First-principles data

We ran PBE0-D3(BJ)/SMD//B3LYP-D4 on the aqueous cleavage of the Ge-N bond of Ge(OH)3-NH2 (a cluster model of the oxidised surface of a nitride of Ge) by H3PO4 (3 further explicit waters, etchant at 1 mol/L, associative path) (remark: this method missed its lab check; the change with temperature is unreliable) and found that its log10 of the pseudo-first-order Eyring rate constant per bond in s⁻¹ at 80 °C and 1 mol/L etchant is 6.7 and its log10 of the pseudo-first-order Eyring rate constant per bond in s⁻¹ at 160 °C and 1 mol/L etchant is 8.0.